Compound; Symmetry; System; Functional; Remark; Result
CaZn3O4; R3m; -1.2% axial strain in the [11-20] direction; PBEsol; -; "orientationally averaged effective hole mass (harmonic average) 0.991 m_e; strain energy per atom 0.549 meV per atom; uniaxial stress (tension positive) -1.049 GPa"
RbTlO; P4/nmm; -; r2SCAN; -; orientationally averaged effective hole mass (harmonic average) 1.064 m_e
In2GaAlO6; P-6m2; -; PBEsol+D3; -; "orientationally averaged effective hole mass (harmonic average) 1.706 m_e; G_H 79.49 GPa; isotropic Young's modulus in the Voigt–Reuss–Hill (VRH) scheme 208.7 GPa; elastic tensor component C11 273.4 GPa; elastic tensor component C12 149.6 GPa"
K2SnGeCl6; Pm; ε_biax = -1.5% in the (100) plane; LDA; doubtful; orientationally averaged effective hole mass (harmonic average) 1.220 m_e
cubic perovskite LaAlO3; -; -1.5% axial strain in the [110] direction; r2SCAN+D3(BJ); doubtful; orientationally averaged effective hole mass (harmonic average) 0.912 m_e
bixbyite Y2O3; -; -; r2SCAN; doubtful; orientationally averaged effective hole mass (harmonic average) 4.425 m_e
SnGe2CO8; Cmm2; -; PBEsol; doubtful; orientationally averaged effective hole mass (harmonic average) 2.465 m_e
Pb3Zn2S3Se2; R3m; -; LDA; -; orientationally averaged effective hole mass (harmonic average) 0.644 m_e
ordered PtP1.75Sb0.25; R3; -; LDA; -; orientationally averaged effective hole mass (harmonic average) 0.214 m_e
Al4TeSeS2; P3m1; pressurized to 6 GPa; r2SCAN+D3(BJ); -; orientationally averaged effective hole mass (harmonic average) 0.301 m_e
ordered SnS0.5Se1.5; -; isolated sheet; r2SCAN; -; orientationally averaged effective hole mass (harmonic average) 0.433 m_e
ordered Al0.8Ga0.2N; R3m; -; PBEsol; -; orientationally averaged effective hole mass (harmonic average) 0.683 m_e
Mg4CdZnO6; P2/m; -; PBEsol; -; "orientationally averaged effective hole mass (harmonic average) 1.082 m_e; G_H 86.11 GPa; isotropic Young's modulus in the Voigt–Reuss–Hill (VRH) scheme 218.9 GPa; Poisson's ratio (Voigt–Reuss–Hill average) 0.271; longitudinal wave velocity of the polycrystalline aggregate 7.332 km s⁻¹"
AlB3N4; Imm2; pressurized to 4 GPa; GFN1-xTB (tight binding); doubtful; orientationally averaged effective hole mass (harmonic average) 1.304 m_e
TaNO; C2/m; -0.8% biaxial strain in the (001) plane; r2SCAN; doubtful; orientationally averaged effective hole mass (harmonic average) 1.073 m_e
Ga3Al3P5As; P3m1; -; rSCAN; -; orientationally averaged effective hole mass (harmonic average) 0.365 m_e
In2GeSiO7; Cm; ε_biax = -1.2% in the (010) plane; PBE; doubtful; orientationally averaged effective hole mass (harmonic average) 1.873 m_e
Pb2InNbO6; Amm2; +2% biaxial strain in (100), no Poisson relaxation; mBJ; -; orientationally averaged effective hole mass (harmonic average) 0.962 m_e
ordered In0.5Ga0.5S; -; isolated sheet; LDA; doubtful; orientationally averaged effective hole mass (harmonic average) 2.295 m_e
cubic BaTiO3; Pm-3m; ε_biax = -3% in the (110) plane; GLLB-SC; -; orientationally averaged effective hole mass (harmonic average) 0.711 m_e
MgZnGe2O6; R3; -; PBE; doubtful; orientationally averaged effective hole mass (harmonic average) 2.529 m_e
Pb2HfTiO6; P4mm; ε_biax = -0.75% in the (100) plane; PBE; -; "orientationally averaged effective hole mass (harmonic average) 0.552 m_e; strain energy per atom 1.162 meV per atom; mean in-plane stress (negative in compression) -1.512 GPa"
Pb2SnTiO6; P4/mmm; -; PBE; doubtful; orientationally averaged effective hole mass (harmonic average) 0.526 m_e
Y6ScGaN8; C2/m; -1% axial strain in the [001] direction; PBE; -; "orientationally averaged effective hole mass (harmonic average) 0.423 m_e; strain energy per atom 1.049 meV per atom; uniaxial stress (tension positive) -2.348 GPa"